Computed values

According to PBEsol ΔSCF on r2SCAN+rVV10 geometries, an O atom (bonded to C, and to Al of the surface) of intact adsorbed W(CO)6 on amorphous Al2O3 with 7.2 F per nm² (coverage 0.90 per nm²) (remark: its lab check passed, but had no case like this; one small patch, and a learned potential made the glass; the surface is metastable, as it has a lower form) has a core-level O 1s binding energy (from the vacuum level of the adsorbate-free surface, calibrated to one measured line) of 540.32 eV and a core-level O 1s binding-energy shift (relative to the substrate's own line) of 2.58 eV.